Calculated properties

With a mean-field microkinetic model on rev-vdW-DF2 (worse than guessing on published processes), we obtain for thermal ALD of Mo on an Mo(110) substrate with sequential MoCp2Cl2 and (CH3)2NNH2 exposures, MoCp2Cl2 first (doses: 10 Pa for 2 s then 100 Pa for 10 s, with 5 s purges) (remark: this model missed its lab check; the precursor already loosens a ligand as it lands; the model has no sink for the precursor's carbon, so any that stays limits growth; no growth of Mo, with solid C favoured; that may be false, as this functional puts deposition too far uphill) a net Mo deposition per ALD cycle at 100 °C of 0.00 atoms/nm², a net Mo deposition per ALD cycle at 200 °C of 0.00 atoms/nm², a net Mo deposition per ALD cycle at 300 °C of 0.00 atoms/nm² and a net Mo deposition per ALD cycle at 400 °C of 0.00 atoms/nm².
With a mean-field microkinetic model on rev-vdW-DF2 (worse than guessing on published processes), we obtain for thermal ALD of MoSi2 on Si-terminated tetragonal MoSi2(112) from MoH2Cp2, then SiH2I2 (doses: 10 Pa for 2 s then 100 Pa for 10 s, with 5 s purges) (remark: this model missed its lab check; growth from the precursor alone may be false; the model has no sink for the precursor's carbon, so any that stays limits growth; some by-products' volatility is assumed; saturation is unsure, as dense layers rebuild the surface; no growth of MoSi2; that may be false, as this functional puts deposition too far uphill) a net Mo deposition per ALD cycle at 100 °C of 0.00 atoms/nm² and a net Si deposition per ALD cycle at 100 °C of 0.00 atoms/nm².